Simulation summary

Within r²SCAN, Sc$_2$Mg$_2$Cu$_3$ [#166] is found to have a modulus of elasticity in shear of 30.7 GPa, a Young's modulus of elasticity of 80.2 GPa, a Poisson's coefficient ν of 0.31, a theoretical density of 4.41 g cm⁻³, a bulk modulus (K) of 69.1 GPa and a Ranganathan–Ostoja-Starzewski anisotropy index of 0.46.
Within r²SCAN+rVV10, C$_{16}$H$_{23}$N$_3$O$_6$ [#1] is found to have a modulus of elasticity in shear of 5.5 GPa, a Young's modulus of elasticity of 14.7 GPa, a Poisson's coefficient ν of 0.32, a theoretical density of 1.46 g cm⁻³, a bulk modulus (K) of 13.2 GPa and a Ranganathan–Ostoja-Starzewski anisotropy index of 1.7.
MgZnIn [#216] was studied in r²SCAN, where its modulus of elasticity in shear equals 30.5 GPa, its Young's modulus of elasticity equals 77.1 GPa, its Poisson's coefficient ν equals 0.26, its theoretical density equals 5.25 g cm⁻³, its bulk modulus (K) equals 53.8 GPa and its Ranganathan–Ostoja-Starzewski anisotropy index equals 0.08.
Within r²SCAN, LaPd$_5$ [#191] is found to have a modulus of elasticity in shear of 46.4 GPa, a Young's modulus of elasticity of 125 GPa, a Poisson's coefficient ν of 0.35, a theoretical density of 10.1 g cm⁻³, a bulk modulus (K) of 140 GPa and a Ranganathan–Ostoja-Starzewski anisotropy index of 0.05.